DFT results

1. monoclinic hafnium oxide (P2₁/c, #14), Ca-Si pair (Ca_Hf–Si_Hf): r2SCAN metastable transition level above valence band (-1/-2) 0.71 eV